formula  symmetry  system  theory  remark  result
lithium niobite (NbLiO2)  -  (0001) in-plane biaxial strain of -1%  PBE  -  ε_zz (z normal to the (0001) plane) 0.322 %
rhombohedral InSbTe3  R3m, #160  -  TPSS  doubtful: it includes the strain energy of another functional's geometry  ΔE_f -0.18 eV/atom